Computed values

| formula | space group | system | functional | remark | result |
|---|---|---|---|---|---|
| ClF3 adsorbed on amine-functionalized monoclinic HfO2(001) with bridging NH2 and bridging OH at 3.8 and 3.8 per nm², respectively | - | molecularly adsorbed at 0.95 per nm² | RPBE-D3//r²SCAN+rVV10 | not checked against measurements; the surface is metastable, as it has a lower form; at best metastable, as a reacted form is lower in r2SCAN+rVV10 | ΔE_ads (negative means binding) -0.58 eV |
| AlGaSe3 monolayer, α-In2Se3 structure, selenium-aluminum-selenium-gallium-selenium from the bottom | - | AbCaB form (two octahedral metals, centred middle anion), relaxed in-plane lattice, vs. polar form with the bottom metal fourfold | LDA | not checked against measurements | relative energy with respect to the polar structure -18.30 meV per 5-atom cell |
| amorphous InGaO_x (In/Ga = 3/1) | - | Ga atom (bonded to 4 O at 1.80 to 1.93 Å), pristine structure from quench run 5 | r²SCAN | such values missed their lab check; a learned potential made the glass | ⁷¹Ga QCC (C_Q) 24.1 MHz; ηQ 0.25 |
| zinc-blende GaAs | F-43m | Si on As's site next to a vacancy of As, charge +2, Cs symmetry, local vibrational mode: the 3rd highest of 3, mainly a stretch of Ga-Si | r²SCAN | - | fraction of the mode's kinetic energy localized on the defect's Si atom 0.70; kinetic energy distribution (KED) fraction for one gallium atom 2.41 Å from the defect's silicon 0.16; kinetic energy distribution (KED) fraction for one gallium atom 2.33 Å from the defect's silicon 0.08; tilt of the defect Si atom's oscillation direction away from ⟨111⟩ 16 degrees |
| diffusion of Hf through the fcc Cu lattice | - | - | PBEsol | the same calculation in r2SCAN missed its lab check | substitutional hafnium energy relative to the most stable hafnium state there 0.00 eV; energy of the Hf–vacancy complex on Cu sites above the most stable Hf configuration there 1.04 eV |
| clean Ge(001)-(2×1) surface | - | reaction Pb (adatom) + Ge (top layer) → Pb (top layer) + Ge (adatom) (an adatom's exchange into the top layer), surface cell area 2.56 nm² | transition-state theory on r²SCAN+rVV10 | not checked against measurements | decadic logarithm of the kinetic constant for passing over the barrier, k in s⁻¹, at 300 °C 2.0; decadic logarithm of the kinetic constant for passing over the barrier, k in s⁻¹, at 400 °C 3.6; decadic logarithm of the kinetic constant for passing over the barrier, k in s⁻¹, at 500 °C 4.7 |
| Rh(CH2CHCH2)(CO)2(ads) → Rh(CH2CHCH)(CO)2(ads) + H(ads) on Rh(211) at a H precoverage of 11.2 nm⁻² | - | 1.07 nm² surface supercell | harmonic transition-state theory on rev-vdW-DF2 | this method missed its lab check on clean surfaces' barriers; the layer rearranges into a higher form than its reference, and a lower one may exist; may be too fast, as any rise to the separated fragments isn't counted | log10 k_fwd (s⁻¹) at 200 °C 7.8; log10 k_fwd (s⁻¹) at 300 °C 8.7; log10 k_fwd (s⁻¹) at 400 °C 9.4; log₁₀ of the reaction probability per gas-surface collision at 300 °C, without blocking by the layer 0.0 |
| tantalum nitride | P-62m | rhodium on the tantalum site, lowest-energy inequivalent site | r²SCAN | not checked against measurements; may not be converged with the cell's size | heat of solution of rhodium (references: bulk Rh and bulk Ta) 3.38 eV |
| Al7 B1 N8 | Cm | interstitial titanium atom, atomically ordered alloy | HSE06 | a lower state may be missing; a further charge may be stable; this method missed its lab check | upper limit of the stable charge-state range 4 e; lowest stable charge state q -2 e |
| Ge(110), with one H on each top Ge atom | - | etch step (*Ge)(*GeH)2Ge• + SF4(g) → (*Ge)(*GeH)2GeF + SF3(g) (the dangling bond taking F from SF4), 1.36 nm² cell | HSE06-D3(BJ)//r²SCAN+rVV10 | a structure isn't fully relaxed; its k-points omit Γ, so the gap may be too wide | calculated Eg (thin slab with surface states, after the step, any gaseous product desorbed) 2.48 eV; slab HOMO energy vs. vacuum after reaction, with any gas-phase product removed -5.36 eV; E_LUMO − E_vac of the slab (after the step, any gaseous product desorbed) -2.88 eV |
| wurtzite gallium nitride | - | beryllium–iron defect pair (Be_Ga–Fe_Ga), lowest-energy configuration for each charge state | DD-r²SCAN | not checked against measurements | lowest eigenvalue of the elastic dipole tensor in charge state 0 (positive for lattice expansion) -6.4 eV; second-largest principal component of the elastic dipole tensor for charge state 0 (positive if the defect expands the lattice) -5.0 eV; largest eigenvalue of the defect force-dipole tensor at charge 0 (positive when the defect expands the lattice) -1.5 eV |
| complex between the products SiH3OC(CH3)(O) and HN(CH3)2 of the gas-phase SiH3N(CH3)2 + CH3C(O)OH protolysis | - | spin-zero state | ωB97X-D3(BJ) | - | entropy difference ΔS vs. free reactants (298 K, 1 bar) -177.4 J/(mol K); Hirshfeld charge of the first reactant fragment 0.14 e |
| α-cristobalite SiO2(101) slab terminated by 4.9 single Si–OH groups per nm² of surface | - | etch step (*NH)Si(CH3)3 + HF(g) → *NH2 + SiF(CH3)3(g) (HF breaking the last Si-N back bond), 1.63 nm² supercell | rev-vdW-DF2//r²SCAN+rVV10 | r2SCAN+rVV10 missed its lab check on barriers; a higher saddle may lie on the way; the saddle covers only a later part of the step; the saddle covers only part of the step | reverse barrier height measured from the adsorbed product state 0.92 eV |
| amorphous In-Zn oxide (In:Zn = 2:1) | - | O atom (neighbours Zn at 1.96 Å (which has 5 O), In at 2.12 Å (6 O), In at 2.17 Å (6 O), In at 2.42 Å (6 O)), defect-free, quenched sample 8, 1 eV broadening, energy scale calibrated to ZnO's measured peak | LAK with a full core hole on r²SCAN geometries | not checked against measurements; a learned potential made the glass | O K-edge absorption intensity at the top of peak 1 of 4 (as a cross section) 0.92 Mb; O K-edge XANES peak height (absolute cross section, 2nd of 4 peaks) 0.55 Mb; absolute height of the 3rd of 4 oxygen K-edge absorption peaks 0.88 Mb; photoabsorption cross-section σ at O K-edge peak 4 of 4 0.41 Mb |
| cubic indium phosphide | F-43m | gallium on the phosphorus site, charge -1, spin 1/2, about C1 symmetry, nucleus: In with 1 Ga at 2.52 Å and 3 P at 2.58 to 2.59 Å, 2.52 Å from the atom with the most spin | PBEsol on HSE06 geometries | - | net unpaired spin inside the atomic Voronoi polyhedron 0.005 electrons |
| reaction Co(iPr-dad)2* → Co(CH3CH(CH3)NCHCNCH(CH3)CH3)(iPr-dad)* + H* on Co/Si-terminated CoSi(100) precovered with 2.6 CH3 per nm² | - | 1.56 nm² cell, iPr-dad: 1,4-diisopropyl-1,4-diazabutadiene | r²SCAN+rVV10//rev-vdW-DF2 | the same calculation in rev-vdW-DF2 missed its lab check on clean surfaces' barriers; the energy of spin polarization is rev-vdW-DF2's; any barrier to entering the layer is left out; the slab's lower magnetic state isn't used | transition-state energy relative to the gas-phase reactant -0.74 eV |
| the reaction Si3H8* → SiH3SiH2* + SiH3* on Si-terminated NbSi2(10-12) precovered with 7.8 CH3O per nm² | - | 1.53 nm² cell | rev-vdW-DF2 | this method missed its lab check on clean surfaces' barriers; the surface itself rearranges; an adsorbed state may be short-lived; the layer rearranges into a higher form than its reference, and a lower one may exist; only an estimate, as no saddle converged | reverse activation barrier from the separately adsorbed products 1.71 eV |
| Al3 Ru2 | I4/mmm | nickel diffusion by exchange with a vacancy, Al-substitutional, in a pair with V_Al, rich limits at Δμi = 0 or zero vacancy formation energy, whichever is reached first, without other compounds | PBEsol on r²SCAN geometries | the same calculation in r2SCAN missed its lab check; an upper bound; diffusion in real samples may be far faster | activation energy of diffusion with equilibrium vacancies, Ru-rich 2.80 eV; activation energy of diffusion with equilibrium vacancies, Al-rich 3.92 eV |
| intermediate in the aqueous cleavage of the Ge-Si bond of GeH(SiH3)2-SiH3 (a cluster model of SiGe) by F⁻ with NH4⁺ | - | 3 further explicit waters, etchant at 1 mol/L, its parts already together, direct path with no adduct; at this point: with the bond broken and a new group on the center | B3LYP-D4/C-PCM | - | Ge-Si bond distance (bond to the leaving group) 4.392 angstrom |
| zinc-blende GaP | F-43m | Zr on Ga's site, net spin 0 μB at charge +1 and 1 μB at charge 0 | HISS | - | generalized coordinate change ΔQ, charge states +1/0 1.13 amu^½ Å; largest single-atom relaxation between charge states +1 and 0 0.04 angstrom |
| iridium monosilicide | Pnma | niobium on the silicon site, element-rich limits at μi = μi(pure element) or where a vacancy formation energy reaches zero, other compounds neglected | RPBE on r²SCAN geometries | not checked against measurements | Nb impurity formation energy in the Ir-rich limit, referenced to bulk Nb 0.00 eV; Nb impurity formation energy in the Si-rich limit, referenced to bulk Nb 1.33 eV |
| a-InGaZnO (In:Ga:Zn = 1:2:1) | - | O atom (bonded to 1 In, 1 Ga and 1 Zn; 2.66 Å from the defect) at an O vacancy holding one H (charge -1; as H on metal; the missing O was bonded to 1 In and 2 Ga; nearest metals Ga at 1.9 Å, In at 2.0 Å, Ga at 2.5 Å, Zn at 2.7 Å and In at 3.1 Å) | r²SCAN | such values missed their lab check; a learned potential made the glass; metals trap two of the electrons, and in HSE06 such forms are almost never as stable as charge +1; includes a lasting rearrangement of the glass | ¹⁷O C_Q 2.23 MHz; ηQ 0.81 |
| reaction Co(iPr-amd)2* → Co(CH3CH(CH3)NC(CH2)NCH(CH3)CH3)(iPr-amd)* + H* on Co/Si-terminated CoSi2(110) | - | iPr-amd: N,N'-diisopropylacetamidinate | harmonic transition-state theory on RPBE//rev-vdW-DF2 | may be bound too weakly, as this method favours another spin; the barrier may be far too high, as the path may not begin at the reactant's lowest pose; the reactant is unbound in this method, so this means little | log10 k_fwd (s⁻¹) at 200 °C 4.5; log10 k_fwd (s⁻¹) at 300 °C 5.8; log10 k_fwd (s⁻¹) at 400 °C 6.7 |
| atomic Cl adsorbed on Al-terminated θ-CuAl2(001) precovered with 6.2 C2H5 per nm² | - | 1.46 nm² surface supercell | rev-vdW-DF2 | this method missed its lab check on clean surfaces; the surface itself rearranges; the layer has a lower arrangement that the search missed | binding energy to the surface (negative if bound) -3.34 eV; change in adsorption energy relative to the clean surface (positive = weaker binding) 0.56 eV |
| Re atom occupying an Zr site in amorphous Ru50Zr50 | - | average over sites | RPBE on r²SCAN geometries | not checked against measurements; a learned potential made the glass; only 1 site gave a value | substitution energy with bulk Re and bulk Zr as reference states 1.91 eV |
| zb-Al0.67Sc0.33N with 8.33% As on the anion sublattice | - | cell and ions relaxed to zero stress, single Al32Sc16N44As4 SQS cell | PBEsol | not checked against measurements | energy referenced to the wurtzite polymorph 98.2 meV per formula unit |
| theta-Al2O3 | C2/m | interstitial H next to interstitial H, charge +1, spin 1/2, about C1 symmetry, nucleus: O with 1 H at 1.55 Å and 3 Al at 1.78 to 1.93 Å, 1.55 Å from the atom with the most spin | DD-PBE0 on HSE06 geometries | this charge is never the stable one | ¹⁷O Fermi contact term -134 MHz; axial component of the ¹⁷O hyperfine tensor, (A∥ − A_iso)/2 -29.9 MHz; electric quadrupole interaction constant eQV_zz/h of O-17 -0.83 MHz; net unpaired spin inside the atomic Voronoi polyhedron 0.178 electrons |
| one F atom on free-standing monolayer 1H-WS2 with two S vacancies, one in each face and as close as they can be | - | at the transition state for passing through | r²SCAN+rVV10 | bonds of the sheet break open | out-of-plane distance from the sheet's midplane 0.00 angstrom; partial charge on F (Bader) -0.79 e; local moment of F in the PAW sphere 0.02 μ_B; shortest distance between the guest F and the W atoms of the sheet 2.10 angstrom; max. atomic displacement (sheet) 0.47 angstrom; E_def(sheet) 3.17 eV |
| amorphous InGaO_x (In/Ga = 1/5) | - | Ga atom (bonded to 5 O at 1.85 to 2.10 Å), pristine structure from quench run 6 | HSE06 on r²SCAN geometries | such values missed their lab check; a learned potential made the glass | ⁷¹Ga QCC (C_Q) -21.1 MHz |
| Zn+Si co-substituted rocksalt Al0.67Sc0.33N (cation-site fractions: 2.08% Zn, 2.08% Si) | - | cell and ions relaxed to zero stress, single Al30Sc16SiZnN48 SQS cell | HSE06 on r²SCAN+rVV10 geometries | this method missed its lab check | calculated bandgap (counting any defect levels) 2.61 eV |
| N penetration into W(110) | - | N overlayer of areal density 10.5 nm⁻² (6 atoms per cell), most weakly held atom penetrating from its optimal site on the surface to its optimal site no more than 2.15 Å beneath it, remainder left adsorbed | BEEF-vdW + harmonic transition-state theory on rescaled rev-vdW-DF2 geometries and vibrations | not checked against measurements; the saddle leads to a state with another adatom moved | log₁₀ rate constant (s⁻¹) at 200 °C -7.6; log₁₀ rate constant (s⁻¹) at 300 °C -4.0; log₁₀ rate constant (s⁻¹) at 400 °C -1.5 |
| amorphous InGaO_x (In/Ga = 1/1) | - | O atom (bonded to 1 In and 2 Ga; 3.40 Å from the defect) at an O vacancy holding two H (charge +2; as one H on metal and a hydroxyl; the missing O was bonded to 3 Ga; nearest metals Ga at 1.9 Å, Ga at 2.0 Å, Ga at 2.4 Å, In at 3.3 Å and Ga at 3.3 Å) | r²SCAN | such values missed their lab check; a learned potential made the glass | ¹⁷O C_Q 5.23 MHz; ηQ 0.27 |